{"compound": "CrTiWO6", "space_group": "P42nm, no. 102", "method": "r2SCAN+U", "zz component of the Cr electric-field-gradient tensor in its principal axis system [×10²¹ V/m²]": -2.03, "chromium electric field gradient (EFG) asymmetry parameter": 0.79, "magnitude of C_Q(Cr) [MHz]": 7.35, "highest Cr NQR frequency [MHz]": 4.04, "zz component of the Ti electric-field-gradient tensor in its principal axis system [×10²¹ V/m²]": 2.40, "titanium electric field gradient (EFG) asymmetry parameter": 0.54}
{"compound": "KSCN", "space_group": "Pbcm, no. 57", "method": "DFT (r2SCAN)", "zz component of the K electric-field-gradient tensor in its principal axis system [×10²¹ V/m²]": -0.55, "potassium electric field gradient (EFG) asymmetry parameter": 0.37, "magnitude of C_Q(K) [MHz]": 0.797, "highest K NQR frequency [MHz]": 0.408, "zz component of the C electric-field-gradient tensor in its principal axis system [×10²¹ V/m²]": -3.63, "carbon electric field gradient (EFG) asymmetry parameter": 0.00}
{"compound": "AuSbAs", "space_group": "P213", "method": "DFT (r2SCAN)", "zz component of the Sb electric-field-gradient tensor in its principal axis system [×10²¹ V/m²]": -1.64, "antimony electric field gradient (EFG) asymmetry parameter": 0.00, "magnitude of C_Q(Sb) [MHz]": 21.5, "highest Sb NQR frequency [MHz]": 6.45, "zz component of the As electric-field-gradient tensor in its principal axis system [×10²¹ V/m²]": -1.57, "arsenic electric field gradient (EFG) asymmetry parameter": 0.00}
{"compound": "Ta2Pd9Sn", "space_group": "P4/mmm, no. 123", "method": "DFT (r2SCAN)", "zz component of the Ta electric-field-gradient tensor in its principal axis system [×10²¹ V/m²]": -2.25, "tantalum electric field gradient (EFG) asymmetry parameter": 0.00, "magnitude of C_Q(Ta) [MHz]": 172, "highest Ta NQR frequency [MHz]": 36.9, "zz component of the Sn electric-field-gradient tensor in its principal axis system [×10²¹ V/m²]": -3.01, "tin electric field gradient (EFG) asymmetry parameter": 0.00}
{"compound": "PdP2O6", "space_group": "C2/c, no. 15", "method": "DFT (r2SCAN)", "zz component of the P electric-field-gradient tensor in its principal axis system [×10²¹ V/m²]": -6.44, "phosphorus electric field gradient (EFG) asymmetry parameter": 0.72}
{"compound": "Ni3Ru2Ir4", "space_group": "C2/m, no. 12", "method": "DFT (r2SCAN)", "zz component of the Ru electric-field-gradient tensor in its principal axis system [×10²¹ V/m²]": 2.94, "ruthenium electric field gradient (EFG) asymmetry parameter": 0.98, "magnitude of C_Q(Ru) [MHz]": 32.7, "highest Ru NQR frequency [MHz]": 8.69}
{"compound": "Mg2TaNb2O8", "space_group": "P-1", "method": "DFT (r2SCAN)", "zz component of the Ta electric-field-gradient tensor in its principal axis system [×10²¹ V/m²]": -16.8, "tantalum electric field gradient (EFG) asymmetry parameter": 0.12, "magnitude of C_Q(Ta) [MHz]": 1288, "highest Ta NQR frequency [MHz]": 276}
{"compound": "KCuHfS3", "space_group": "Cmcm, no. 63", "method": "DFT (r2SCAN)", "zz component of the K electric-field-gradient tensor in its principal axis system [×10²¹ V/m²]": 1.10, "potassium electric field gradient (EFG) asymmetry parameter": 0.85, "magnitude of C_Q(K) [MHz]": 1.60, "highest K NQR frequency [MHz]": 0.893, "zz component of the Cu electric-field-gradient tensor in its principal axis system [×10²¹ V/m²]": 0.58, "copper electric field gradient (EFG) asymmetry parameter": 0.43}
{"compound": "AgZn3", "space_group": "Cmcm", "method": "DFT (r2SCAN)", "zz component of the Ag electric-field-gradient tensor in its principal axis system [×10²¹ V/m²]": -1.27, "silver electric field gradient (EFG) asymmetry parameter": 0.03}
{"compound": "TiV2S6", "space_group": "C2/m, no. 12", "method": "r2SCAN+rVV10", "zz component of the Ti electric-field-gradient tensor in its principal axis system [×10²¹ V/m²]": -2.83, "titanium electric field gradient (EFG) asymmetry parameter": 0.76, "magnitude of C_Q(Ti) [MHz]": 16.9, "highest Ti NQR frequency [MHz]": 3.39, "zz component of the V electric-field-gradient tensor in its principal axis system [×10²¹ V/m²]": -4.15, "vanadium electric field gradient (EFG) asymmetry parameter": 0.31}
{"compound": "LiTlPbO4", "space_group": "Imma, no. 74", "method": "DFT (r2SCAN)", "zz component of the Pb electric-field-gradient tensor in its principal axis system [×10²¹ V/m²]": 11.3, "lead electric field gradient (EFG) asymmetry parameter": 0.86}
{"compound": "LiZn2GaCl6", "space_group": "C2/c, no. 15", "method": "r2SCAN+rVV10", "zz component of the Li electric-field-gradient tensor in its principal axis system [×10²¹ V/m²]": -0.089, "lithium electric field gradient (EFG) asymmetry parameter": 0.01, "magnitude of C_Q(Li) [MHz]": 0.086, "highest Li NQR frequency [MHz]": 0.043, "zz component of the Zn electric-field-gradient tensor in its principal axis system [×10²¹ V/m²]": -1.89, "zinc electric field gradient (EFG) asymmetry parameter": 0.99}
{"compound": "PbP2O7", "space_group": "P21, no. 4", "method": "DFT (r2SCAN)", "zz component of the Pb electric-field-gradient tensor in its principal axis system [×10²¹ V/m²]": 7.81, "lead electric field gradient (EFG) asymmetry parameter": 0.42}
{"compound": "TiNbS4", "space_group": "C2/m, no. 12", "method": "r2SCAN+rVV10", "zz component of the Ti electric-field-gradient tensor in its principal axis system [×10²¹ V/m²]": -2.99, "titanium electric field gradient (EFG) asymmetry parameter": 0.23, "magnitude of C_Q(Ti) [MHz]": 17.9, "highest Ti NQR frequency [MHz]": 3.81, "zz component of the Nb electric-field-gradient tensor in its principal axis system [×10²¹ V/m²]": -5.91, "niobium electric field gradient (EFG) asymmetry parameter": 0.20}
{"compound": "AgInSnSe4", "space_group": "I-4, no. 82", "method": "r2SCAN+rVV10", "zz component of the Ag electric-field-gradient tensor in its principal axis system [×10²¹ V/m²]": 1.62, "silver electric field gradient (EFG) asymmetry parameter": 0.00, "zz component of the In electric-field-gradient tensor in its principal axis system [×10²¹ V/m²]": 3.63, "indium electric field gradient (EFG) asymmetry parameter": 0.00, "magnitude of C_Q(In) [MHz]": 67.7, "highest In NQR frequency [MHz]": 11.3}
{"compound": "Yb3Ag2Al7", "space_group": "R-3m", "method": "DFT (r2SCAN)", "zz component of the Ag electric-field-gradient tensor in its principal axis system [×10²¹ V/m²]": -3.67, "silver electric field gradient (EFG) asymmetry parameter": 0.00}